DFT results

When orthorhombic NbTaO5 (100) (space group Pmn2_1) (7.7 Å thick layer) is calculated with PBE+rVV10L, the ionization energy is 6.5 eV.

We ran HSE06@PBE on a sheet of monoclinic Ge4S2SeTe (space group Pm) (thickness of 2 layers) (remark: doubtful) and found that its ionization energy is 4.1 eV.